crystal & symmetry & case & method & thermopower at 600 K for electron doping of 10²⁰ cm⁻³ in the DOS scattering model [μV/K] & p-type Seebeck coefficient S (10²⁰ cm⁻³, 600 K, DOS-proportional scattering) [μV/K] \\
\hline
CuZn2AlTe4 & I-42m, no. 121 & temperature: 600, bands: hse06, doping: 20 & Boltzmann transport with scattering in proportion to the density of states (r2SCAN's bands fitted to HSE06's, with spin-orbit coupling) & -1 & 117 \\